{"compound": "monoclinic Al2Si2O7", "space_group": "P2_1/c, monoclinic", "method": "r²SCAN", "average volume per atom [A^3/atom]": 10.4}
{"compound": "triclinic C4Cl4S3", "space_group": "P-1, triclinic", "system": "P = 4.5 GPa", "method": "GLLB-SC", "CBM effective mass [mₑ]": 1.30}
{"compound": "cubic La2Pd2O7", "space_group": "Fd-3m, cubic", "method": "PET-MAD-S 1.6 (machine-learned potential)", "polycrystalline P-wave velocity [km s⁻¹]": 6.343, "transverse elastic wave velocity in the polycrystal [km s⁻¹]": 3.313, "Debye temperature from elastic constants [K]": 467.2}
{"compound": "rhombohedral In2B2N3As", "space_group": "R3m, rhombohedral", "method": "PET-OMAD-S (machine-learned potential)", "average volume per atom [A^3/atom]": 12.7}